crystal; symmetry; method; volume [Å^3/atom]
ordered HgSn0.5Si0.5P2; Ama2; GGA-PBEsol; 23.1